Simulation summary

With DFT-HSE06, we obtain for Ge2Bi2Te5 [Cm] a mean atomic volume of 33.0 Å^3/atom.

Calculations on Co$_3$Mo$_2$Ru$_7$ [Pm] with DFT-PBEsol yield a mean atomic volume of 12.9 Å^3/atom.

Calculations on CoHg$_4$Y$_5$ [P4/mmm] (P = 2 GPa) with DFT-r2SCAN yield a mean atomic volume of 23.7 Å^3/atom.

Calculations on BaHgBi [P63/mmc] with DFT-PBEsol yield a mean atomic volume of 33.6 Å^3/atom.